Calculated properties

Calculations on monoclinic (P21/c) Hf0.5Zr0.5O2 with Nb on 12.5% of the cation sites and N on 6.25% of the anion sites (stress-free, one quasi-random Hf14Zr14Nb4O60N4 cell) with LDA (remark: not checked against measurements) yield an energy relative to the polar Pca21 phase of -57.1 meV per formula unit.

Calculations on antipolar orthorhombic (Pbca) HfO2 with Al on 3.12% of the cation sites and F on 1.56% of the anion sites (stress-free, one quasi-random Hf31AlO63F cell) with PBEsol (remark: not checked against measurements) yield an energy relative to the polar Pca21 phase of -8.1 meV per formula unit.